Simulation summary

Crystal  Symmetry  Functional  Density [g/cm³]  Mean distance to the nearest neighbour [Å]  Mean distance from Si to its 8 nearest neighbours [Å]  Mean distance from Ge to its 8 nearest neighbours [Å]
ordered NbSi₀.₅Ge₀.₅Se  P-4m2, no. 115  r2SCAN+D3(BJ)  6.622  2.608  2.551  2.551